Computed values

ZrVAg (space group No. 129), under 7.5 GPa pressure / LDA+SOC / DOS within ~0.2 eV of EF: 0.780 states/eV per atom
PbCd3Se3S (space group Cm) / LAK / me*: 0.69 m_e
Sn5GeSiC (space group Pm) / DFT (PBEsol) / DOS within ~0.4 eV of EF: 0.285 states/eV per atom
Ag₄Zr₂Se₃S₃ (space group No. 8) / PET-OMat-S+D3(BJ) (machine-learned potential) / formation energy per atom: -0.8 eV per atom
Fr₂RbK₃H₆ (space group No. 8) / DFT (PBEsol) / static εr: 10
Sr₂Cu₃Sn (space group No. 166) / WC / DOS within ~0.2 eV of EF: 0.483 states/eV per atom
Hf2InN (space group P63/mmc), +2% biaxial strain in the (11-20) plane / r2SCAN meta-GGA / volume per atom: 17 Å³/atom
Sc3PdGa5 (space group P-62m) / DFT (PBEsol) / elastic stiffness c33: 181.0 GPa / elastic stiffness c44: 87.67 GPa / Hill-averaged Poisson ratio: 0.232 / longitudinal sound velocity vl (polycrystalline): 5.590 km/s / polycrystalline transverse sound velocity: 3.302 km/s / Debye temperature (elastic): 423.5 K